[WC] SrMgAl3Si (P3m1): density of states within about 0.4 eV of the Fermi energy = 0.361 states/eV per atom
[r²SCAN] MgY2Cu2 (P4/mbm), Va(Mg)×, 30 atoms per supercell: density of states within about 0.4 eV of the Fermi energy = 0.815 states/eV per atom
[HSE06] CaYPt4In2 (P-6m2), neutral Ca interstitial, 32-atom cell: density of states within about 0.4 eV of the Fermi energy = 0.374 states/eV per atom
[r2SCAN+SOC] LaAuZnAs2 (P3m1), As(Zn)×, 45 atoms per supercell: density of states within about 0.4 eV of the Fermi energy = 0.162 states/eV per atom
[mBEEF] MgSc3Au2 (Pmc21), Sn(Mg), 1/4 substitution: density of states within about 0.4 eV of the Fermi energy = 0.638 states/eV per atom
[r²SCAN] SrCaMg2Zn2Ge4 (C222): density of states within about 0.4 eV of the Fermi energy = 0.292 states/eV per atom
[HSE06] Zr4GaPN2 (P-6m2): density of states within about 0.4 eV of the Fermi energy = 0.247 states/eV per atom
[HSE06] Zr5SnSb2 (C2/c), In(Sn), 1/4 substitution: density of states within about 0.4 eV of the Fermi energy = 0.578 states/eV per atom
[r2SCAN+D3(BJ)] TiMo3Se8 (P-6m2), Ti(i)×, 36 atoms per supercell (remark: doubtful: the cells may differ in a second way, such as a distortion that only some of them made, so their differences needn't come from the stated change): density of states within about 0.4 eV of the Fermi energy = 0.363 states/eV per atom
[HISS] Ti2CoNiSi2 (Pmc21): density of states within about 0.4 eV of the Fermi energy = 0.438 states/eV per atom
[HSEsol] Nb7V (I4/mmm), Va(V)×, 32 atoms per supercell: density of states within about 0.4 eV of the Fermi energy = 1.167 states/eV per atom
[HSE06] Hf4Pt3Au (Pm): density of states within about 0.4 eV of the Fermi energy = 0.470 states/eV per atom
[optB88-vdW] ordered Si1.5Ge0.5C (C222), Ge(Si)× (next to 3 C and 1 Ge), 24 atoms per supercell: density of states within about 0.4 eV of the Fermi energy = 0.106 states/eV per atom
[N12] Fe4CoPd2Ni (P4/mmm): density of states within about 0.4 eV of the Fermi energy = 0.974 states/eV per atom, near-EF spin polarization = -60.82 %, maximum spin magnetic moment on a single atom = 2.687 Bohr magnetons
[HSE06] Y2TaNbSi2 (P-4m2), Nb(i)×, 24 atoms per supercell: density of states within about 0.4 eV of the Fermi energy = 0.595 states/eV per atom
[PBEsol] Y2C (Fd-3m): density of states within about 0.4 eV of the Fermi energy = 0.936 states/eV per atom
[r2SCAN+SOC] Ca4GaP (P4/mmm), Al(Ga), x_Al = 12.5%: density of states within about 0.4 eV of the Fermi energy = 0.409 states/eV per atom
[WC] Nb2MoCN2 (P3m1), neutral Mo vacancy, 24-atom cell: density of states within about 0.4 eV of the Fermi energy = 0.392 states/eV per atom
[HSEsol] Y2IrNi (P4/mmm), Ir(Y)×, 32 atoms per supercell: density of states within about 0.4 eV of the Fermi energy = 0.476 states/eV per atom
[HSE12s] Ba2Pt2Ga2SnPbGe2 (C2): density of states within about 0.4 eV of the Fermi energy = 0.308 states/eV per atom, energy relative to the composition-weighted average of BaPtGaSnGe and BaPtGaPbGe in their Aem2 forms = 2.521 meV/atom
[optB86b-vdW] A15 Ta3Au, Bi(Ta), 1/24 substitution: density of states within about 0.4 eV of the Fermi energy = 0.980 states/eV per atom
[BLYP] IrGe2 (Fm-3m), Si(Ge), 1/16 substitution: density of states within about 0.4 eV of the Fermi energy = 0.431 states/eV per atom
[r²SCAN] Sc2Hf2Co3 (R-3m): density of states within about 0.4 eV of the Fermi energy = 0.469 states/eV per atom
[PBEsol] tetragonal YC2 (I4/mmm), Ta substituting for Y, 1 in 8: density of states within about 0.4 eV of the Fermi energy = 0.256 states/eV per atom
[optB88-vdW] TaSn2SSe5 (P3m1), Ga substituting for Sn (next to 6 Se), 1 in 8: density of states within about 0.4 eV of the Fermi energy = 0.310 states/eV per atom
[TM] ScNi2In (Fm-3m): density of states within about 0.4 eV of the Fermi energy = 0.668 states/eV per atom
[HSE06] Fe2NiP (P1): density of states within about 0.4 eV of the Fermi energy = 0.345 states/eV per atom, near-EF spin polarization = -34.60 %, maximum spin magnetic moment on a single atom = 3.058 Bohr magnetons
[HSE06] Rh2Al3 (P-3m1), Va(Al)× (6-fold site), 30 atoms per supercell: density of states within about 0.4 eV of the Fermi energy = 0.418 states/eV per atom
[LDA] Ca3Mg7Zn2 (C2/m), H(i)×, 36 atoms per supercell (remark: doubtful: the cell, or its vacuum, may be too small for this result): density of states within about 0.4 eV of the Fermi energy = 0.542 states/eV per atom
[HSE06] Au5In3 (Cmcm): density of states within about 0.4 eV of the Fermi energy = 0.286 states/eV per atom
[MS-PBEl] ScTiCu4Al2 (Fddd): density of states within about 0.4 eV of the Fermi energy = 0.318 states/eV per atom
[rev-vdW-DF2] TiCo2Al2 (I4/mmm), Hf(Ti), 1/5 substitution: density of states within about 0.4 eV of the Fermi energy = 0.976 states/eV per atom, near-EF spin polarization = -31.99 %, net spin magnetization integrated over the cell = 12.19 Bohr magnetons, maximum spin magnetic moment on a single atom = 1.245 Bohr magnetons